Calculated properties

Q: What does r²SCAN give for the (11-20) surface of Au2SnSb in R-3m (14.2 Å film)?
A: The average nearest-neighbor distance ⟨dNN⟩ is 2.807 Å, the separation of the film's two opposite outermost atomic planes is 12.20 Å and the minimum nearest-neighbour distance is 2.740 Å.

Q: What does PBEsol give for Bi at the Mn position (8-fold site) in La3Mn2Sb3O14 in R-3m (on 1 of 4 sublattice sites)?
A: The substitutional energy is 1.3 eV.

Task: estimate the PET-OMat-S (machine-learned potential) result for Ga3Al2P4Sb in Imm2.
Answer: isotropic shear modulus μ (Hill approximation) 40.43 GPa, Young's modulus E in the Hill approximation 101.5 GPa, Voigt-Reuss-Hill Poisson ratio ν_VRH 0.255, empirical Vickers hardness estimate 6.106 GPa, longitudinal sound velocity vl (polycrystalline) 5.726 km s⁻¹ and shear sound speed (polycrystalline) 3.283 km s⁻¹

Q: What does r²SCAN give for substitutional Co in hexagonal diamond Si in P63/mmc (on 1 of 36 sublattice sites)?
A: The lattice parameter a is 3.824 Å, the length of lattice vector c is 6.294 Å, the ⟨dNN⟩ (dopant site, 4-fold coordination) is 2.244 Å and the ΔV/V (per-atom volumes) is -0.980 %.

Q: What does r²SCAN+D3(BJ) give for a (010)-oriented Cu2HgSiS3Se surface in Cm (15.5 Å slab)?
A: The calculated band gap is 1.0 eV.

Task: estimate the SCAN result for NaCu4Se4 in P-3m1 (remark: doubtful: it includes the strain energy of another functional's geometry).
Answer: formation energy -0.4 eV per atom

Q: What does PBEsol+DMFT give for Sn at the Sb position in Ba2NiSbO6 in Fm-3m (on 1 of 4 sublattice sites)?
A: The highest long-lived on-site d-electron moment in the paramagnetic (PM) phase is 0.953 Bohr magnetons and the maximum short-time (τ = 0) d-shell moment is 1.481 Bohr magnetons.

Q: What does PBEsol give for the (10-10) surface of BaO in P63/mmc (15.6 Å film)?
A: The CBM depth below vacuum is 1.1 eV.
Experiment gives BaO (Fm-3m) an electron affinity of 1 eV.